{"formula": "C14H14N4O4", "sg": "P-1", "case": "at 1 GPa", "xc": "TASK", "remark": "doubtful", "average electron effective mass [mₑ]": 3.02}
{"formula": "zinc mercury telluride (Zn5HgTe6)", "sg": "P1", "xc": "AK13", "strong optical absorption onset E_onset at 10 μm⁻¹ [eV]": 1.901, "reflectance (589 nm) [%]": 39.65, "n at 589 nm": 4.172, "k at 589 nm": 0.949, "n at 193 nm": 1.436, "k at 193 nm": 2.173}
{"formula": "Be2Ge2P3As", "sg": "C2", "xc": "DFT-LDA", "cell volume per atom [Å³ per atom]": 17.5}
{"formula": "Fe5Ir", "sg": "Amm2", "xc": "r²SCAN", "remark": "doubtful", "magnetization M [μB per atom]": 2.24}
{"formula": "TiZr2Rh4Zn intermetallic", "sg": "R-3m", "xc": "PET-MAD-S 1.6 (machine-learned potential)", "lowest zone-center optical phonon frequency (negative if imaginary) [cm-1]": 41.36}
{"formula": "MnIr4Ge6", "sg": "I-42m", "xc": "r²SCAN", "remark": "not the ground state", "transverse acoustic velocity vT in polycrystalline form [km/s]": 2.615, "Debye temperature from elastic constants [K]": 336.8}
{"formula": "germanium phosphide", "sg": "R-3m", "xc": "r2SCAN+D3(BJ)", "average DOS within approximately ±0.2 eV of the Fermi level [states/eV per atom]": 0.035, "Hill shear modulus [GPa]": 32.09, "aggregate Young's modulus Y (VRH) [GPa]": 76.63, "elastic tensor component C11 [GPa]": 160.4, "elastic tensor component C12 [GPa]": 35.14, "elastic tensor component C13 [GPa]": 10.49}
{"formula": "dichlorodifluoromethane", "sg": "Fdd2", "case": "at 4 GPa", "xc": "r2SCAN+D3(BJ)", "average electron effective mass [mₑ]": 2.13}
{"formula": "C6H4Br2S", "sg": "P21/c", "case": "at 1.5 GPa", "xc": "rVV10", "computed direct gap Eg,dir [eV]": 2.391}
{"formula": "Pb3CdSeTe3", "sg": "Cm", "case": "+3% biaxial strain in the (001) plane, other dimensions held", "xc": "GLLB-SC", "computed energy band gap [eV]": 1.42}
{"formula": "lead chromium fluoride (PbCrF6)", "sg": "R-3", "xc": "HSE", "maximum local spin moment [μ_B]": 1.971}
{"formula": "SrCd6Zn4 intermetallic", "sg": "P-6m2", "xc": "HSE", "average DOS within approximately ±0.4 eV of the Fermi level [states/eV per atom]": 0.260}